Calculated properties

Crystal; Case; Method; Remark; Result
Si(111), with one F on each top Si atom; etch step (*Si)3Si• + HCl(g) → (*Si)3SiCl + H(g) (the dangling bond taking Cl from HCl), 1.15 nm² cell; r²SCAN+rVV10; "this method missed its lab check on barriers; semilocal DFT tends to lower or remove radicals' barriers"; "intrinsic barrier from the adsorbed state 0.79 eV; saddle-point energy relative to the separated reactants 0.56 eV; barrier for the reverse step, starting from the adsorbed products 0.20 eV"
low-cristobalite SiO₂(101) carrying 4.9 single silanol (≡Si–OH) sites per nm²; etch step (*O)3Si(NH2) + HCl(g) → (*O)3SiCl + NH3(g) (HCl replacing NH2), 1.63 nm² surface cell; RPBE//r²SCAN+rVV10; "r2SCAN+rVV10 missed its lab check on barriers; a higher saddle may lie on the way; the saddle covers only a later part of the step"; "Ea from the start of the path 0.89 eV; saddle-point energy relative to the separated-reactant asymptote 0.41 eV"